Simulation summary

PBEsol gives ScVGaAs (space group Pmn21) an E_f of -0.5 eV per atom.

PBEsol gives GeSiO4 (space group I41md) an E_f of -2.3 eV per atom.

PET-OMat-S (machine-learned potential) gives InBNAs (space group R3m) an E_f of -0.1 eV per atom.

PBE predicts that Au6Rb2P2IBr (space group P3m1) (superlattice, 1/1 stacking) has an E_f of -0.3 eV per atom.

PET-OMat-S+D3(BJ) (machine-learned potential) gives a sheet of MoS2 an E_f of -0.9 eV per atom.

r²SCAN gives SnCl4 (space group P2/c) (remark: doubtful: it includes the strain energy of another functional's geometry) an E_f of -1.1 eV per atom.

SevenNet-0 (machine-learned potential) gives a two-dimensional crystal of In2Te3 (remark: doubtful: it includes the strain energy of another functional's geometry) an E_f of -0.3 eV per atom.

r2SCAN+rVV10 gives SnGe3S2Te2 (space group Pm) (remark: doubtful: it includes the strain energy of another functional's geometry) an E_f of -0.2 eV per atom.

PBEsol predicts that NbAs (space group I41md) has an E_f of -0.8 eV per atom.

rVV10 gives LiInAu2B4C4 (space group P-3m1) (2 + 2 superlattice) an E_f of 0.2 eV per atom.

PBE predicts that MoCrN2 (space group P-3m1) (remark: doubtful) has an E_f of -0.4 eV per atom.

PBE gives ZrHfSiGeO8 (space group P2) (superlattice, 2/2 stacking) (remark: doubtful: it includes the strain energy of another functional's geometry) an E_f of -2.8 eV per atom.

PET-OMAD-S (machine-learned potential) gives SnInAu3Ag3 (space group P-6m2) (superlattice, 3/3 stacking) an E_f of -0.1 eV per atom.

PET-OMat-S (machine-learned potential) predicts that Cd3Zn3S2Se2Te2 (space group Pc) (superlattice, 2/2 stacking) has an E_f of -0.6 eV per atom.

PET-OMAD-S (machine-learned potential) gives Ti2NbVSi3Pd (space group Pmm2) (1 + 1 superlattice) (remark: doubtful: it relaxed to a cell whose proportions differ from the given one's by over 8%) an E_f of -0.5 eV per atom.

PBE gives CdMgCu2Be8 (space group P-4m2) (superlattice, 2/2 stacking) an E_f of 0.0 eV per atom.

PBE gives Nb5TaC3N3 (space group P31m) (superlattice, 1/1 stacking) (remark: doubtful: it includes the strain energy of another functional's geometry) an E_f of -0.9 eV per atom.

r²SCAN gives wurtzite MgSe (space group P63mc) (remark: doubtful: it includes the strain energy of another functional's geometry) an E_f of -1.5 eV per atom. Experiment gives MgSe (phase not stated) a formation enthalpy of -65.2 kcal/mol (298 K).

r²SCAN gives cubic antiperovskite Sr3GeO an E_f of -1.6 eV per atom.

SevenNet-0 (machine-learned potential) predicts that Cd2MnNiS4 (space group P3m1) (2 + 2 superlattice) has an E_f of -0.5 eV per atom.

rev-vdW-DF2 predicts that SnZrS3Se (space group P3m1) (remark: doubtful: it includes the strain energy of another functional's geometry) has an E_f of -1.0 eV per atom.

r²SCAN predicts that SnZrSrBaO6 (space group Pmmm) (superlattice, 1/1 stacking) (remark: doubtful: it includes the strain energy of another functional's geometry) has an E_f of -3.1 eV per atom.

SevenNet-l3i5 (machine-learned potential) gives Zn2SSe (space group P-4m2) an E_f of -0.8 eV per atom.

PBEsol predicts that W4AlTi (space group Cmmm) (superlattice, 1/1 stacking) has an E_f of 0.0 eV per atom.